compound, symmetry, system, method, remark, "direct nonradiative multiphonon hole capture cross section at T = 300 K, initial charge state -2 [cm²]"
monoclinic hafnium oxide, "P21/c, monoclinic", "(Sc_Hf + H_i) complex, total magnetization (μB): 1 for q = -1, 0 for q = -2", r²SCAN + one-dimensional multiphonon theory with HSE06 coupling, "one charge is never the lowest (negative U); the pair isn't bound at some charges; one vibration describes it poorly; the host also self-traps holes; other routes probably dominate; such values missed their lab check badly, and real capture can be far faster", 5.9e-16